Calculated properties

When the B2 SmRh (100)/trirutile-type Bi₂MgO₆ (100) contact, lattice match 2 is calculated with r2SCAN+rVV10 with HSE06 band edges (remark: this method failed a lab check: a barrier's change between two metals on one substrate; 4f levels left out), the electron injection barrier is -1.22 eV and the hole injection barrier is 2.29 eV.
We ran r2SCAN+rVV10 with HSE06 band edges on the CoSi₂ (111)–single-layer PtSe₂ interface (remark: this method failed a lab check: a barrier's change between two contacts, against spectra) and found that its electron injection barrier is 0.844 eV and its hole injection barrier is 0.897 eV.